| Compound | Case | Method | Remark | Sc 2p BE shift referenced to the same crystallographic site in the pristine host [eV] | Sc 2p XPS chemical shift vs. the mean of all scandium sites in the defect-free crystal [eV] |
|---|---|---|---|---|---|
| cubic scandium sesquioxide | H interstitial (H_i), charge +1, atom: Sc with 6 O at 2.06 to 2.20 Å and 1 H at 2.15 Å, 2.1 Å from the defect | PBEsol ΔSCF on r2SCAN geometries | such values missed their lab check, which had only other elements | 0.23 | 0.20 |